Calculated properties

r²SCAN run on Li4OsH6 (R-3c) finished: highest vibration at Γ, without the longitudinal shift = 1949 cm⁻¹, lowest optical vibration = 122 cm⁻¹, frequency of H in step with its own copies = 1181 cm⁻¹